First-principles data

Within transition-state theory on optB88-vdW//r2SCAN+rVV10, the reaction O-H* + Hf(NMe2)4 → O-Hf(NMe2)3* + HNMe2 (Hf(NMe2)4 = tetrakis(dimethylamido)hafnium) at a full inhibitor layer of 1,2-ethanedithiol (bound by ethanedithiol + OH* → C2H5S2* + H2O; 3.3 per nm²) on a-HfO₂ slab with 6.7 surface OH per nm² (at a gas pressure of 10 Pa, in a 1.19 nm² simulation cell) (remark: not checked against measurements; from a constrained structure, not a true saddle; one patch of a glass that a learned potential made; with estimated vibrations) is found to have a log10 of the rate constant of the reaction from the adsorbed state in s⁻¹ (250 °C) of -5.0.